Simulation summary

MgO in Fm-3m, Li on Mg's site next to Li on Mg's site, charge -1, spin 1/2, about C2v symmetry, nucleus: Mg with 6 O at 2.04 to 2.13 Å, 2.1 Å from the atom with the most spin, mean of 2 alike
functional: DD-PBE0 on HSE06 geometries
remark: HSE06, which gave the structure, may spread the hole too far; the sign means little, as η is near 1
quadrupole coupling eQVzz/h of ²⁵Mg: 3.03 MHz